| formula | symmetry | case | theory | enthalpy of solution of B substituting for C [eV] | C-site substitutional solution enthalpy of B at solute saturation [eV] | change in supercell volume on replacing one carbon atom with boron [Å^3] |
|---|---|---|---|---|---|---|
| Al4ZrC4 | P-3m1 | isolated B impurity | r2SCAN | 0.87 | 1.39 | 4.0 |